{"compound": "AgCuHf₄", "space_group": "C2/m, no. 12", "method": "DFT-LDA", "electronic density of states near the Fermi level (within about 0.2 eV) [states/eV per atom]": 0.487}
{"compound": "LiNbO₃(001) surface", "space_group": "C2/c, no. 15", "system": "9.8 Å film", "method": "DFT (r2SCAN)", "average nearest-neighbor distance ⟨dNN⟩ [Å]": 1.857, "vertical distance between the film's topmost and bottommost nuclei [Å]": 11.14, "shortest interatomic contact [Å]": 1.745}
{"compound": "CrSiTe₃", "system": "two-dimensional crystal", "method": "HSEsol", "remark": "doubtful: the k-points may have missed a band edge, or a crossing of bands", "electron affinity (EA) [eV]": 4.05}
{"compound": "Ge₄MnTa(100) surface", "space_group": "C2/m, no. 12", "system": "16.3 Å film", "method": "DFT-LDA", "specific surface energy [J m-2]": 1.28}
{"compound": "cubic AlN", "space_group": "F-43m, no. 216", "method": "GW (G0W0@PBE)", "computed electronic band gap [eV]": 4.78, "lab value": "band gap 5.34 eV (zincblende)"}
{"compound": "β-GaS", "space_group": "P6₃/mmc, no. 194", "system": "two-dimensional crystal, 1 layer", "method": "HSE06@PBE", "electron affinity (EA) [eV]": 3.49}
{"compound": "CHf₄N₄Ti", "space_group": "Cm, no. 8", "system": "neutral C antisite on the N site (site 4 of 4), 30-atom cell, from the pure elements", "method": "DFT (PBE)", "formation energy E_f [eV]": 1.31}
{"compound": "CN₃Nb₂Ti₂", "space_group": "Pmmm, no. 47", "system": "vanadium substitutional on Ti (next to 6 N), 1 in 8", "method": "PET-OMat-S (machine-learned potential)", "energy of substitution [eV]": 1.64}